[HSE06] C9H6O2 (P-1): calculated band-gap energy = 3.58 eV
[r²SCAN] monoclinic BNa₃P₂ (P2₁/c): 2p orbital population per B atom (occupied states) = 2.5, 3p orbital population per P atom (occupied states) = 4.2, centroid of the occupied P 3p PDOS (E_VBM = 0) = -1.89 eV
[r²SCAN] tetragonal Ag₂ScZn (I4̄m2): resistivity–mean free path product along the worst axis = 17.8 ×10⁻¹⁶ Ω m²
[r2SCAN+U] monoclinic Al₇Bi₄FeO₁₈ (P2): 44 component of the elastic stiffness tensor in Voigt notation = 83.1 GPa, 55 component of the elastic stiffness tensor in Voigt notation = 99.2 GPa, 66 component of the elastic stiffness tensor in Voigt notation = 61.0 GPa, 15 component of the elastic stiffness tensor in Voigt notation = 0.2 GPa, 25 component of the elastic stiffness tensor in Voigt notation = 4.3 GPa, 35 component of the elastic stiffness tensor in Voigt notation = -0.7 GPa
[r2SCAN+rVV10 shifted to the HSE06 gap] monoclinic Cr₂MnRb₂Se₆ (C2/m): calculated onset–gap separation (E_onset − E_gap) = 0.28 eV, energy at which direct absorption first reaches 10 per micrometre = 1.43 eV, direct optical absorption coefficient α at λ = 589 nm = 14 per μm, maximum theoretical PV efficiency for a 0.5-micrometer-thick absorber (direct absorption only) = 14.2 %
[r²SCAN] tetragonal Ba₂In₄Pt₃Rh (P4̄m2): ΔHf = -0.73 eV atom⁻¹
[r2SCAN+rVV10] triclinic C₁₄H₁₀BrNO₂ (P1̄): average volume per atom = 9.9 Å^3/atom
[r2SCAN+U] Na3Cr3SnO8 (R-3m): electron effective mass = 2.20 m_e
[r²SCAN] rhombohedral Mg₉Sc₂Y (R3̄m): resistivity–mean free path product along the worst axis = 15.4 ×10⁻¹⁶ Ω m², transport spin polarisation = -7 %
[r2SCAN + spin-orbit coupling] trigonal Mg₂STe (P3m1): r2SCAN band gap with spin-orbit coupling = 1.89 eV
[r²SCAN] tetragonal Ga₂PdRh₄Sc (P4/mmm): intensity reflection coefficient at 450 nm = 54 %, intensity reflection coefficient at 550 nm = 53 %, intensity reflection coefficient at 633 nm = 55 %, intensity reflection coefficient at 650 nm = 56 %
[r2SCAN+U] monoclinic Ca₂Mn₂O₅ (Cm): calcium 3d density of states at the Fermi energy per eV per calcium atom = 0.003, manganese 3d density of states at the Fermi energy per eV per manganese atom = 0.15, oxygen 2p density of states at the Fermi energy per eV per oxygen atom = 0.048
[r²SCAN] cubic AlCoRuZr (F4̄3m): 3p orbital population per Al atom (occupied states) = 2.3, centroid of the occupied Al 3p PDOS (E_VBM = 0) = -3.34 eV
[r²SCAN] cubic Fe₄MgP₁₂ (Im3̄): unscreened plasma energy of the conduction electrons = 1.56 eV, solar absorptance of an opaque sample = 58 %, daylight transmittance of a 10 nm film = 30 %, mean ε2 over 800–2500 nm (interband only, no Drude term) = 11
[r2SCAN+rVV10] orthorhombic C₁₇H₁₂Mn₂O₅ (Pmn2₁): electron effective mass = 16.00 m_e
[r²SCAN] hexagonal AlAu₂Hf (P6₃/mmc): real part of the dielectric function at 633 nm = 3.7, imaginary permittivity ε″ at 633 nm = 18